DFT results

As2CsCu2Ni2 (R-3m)
functional: DFT-r2SCAN
formation enthalpy: -0.23 eV atom⁻¹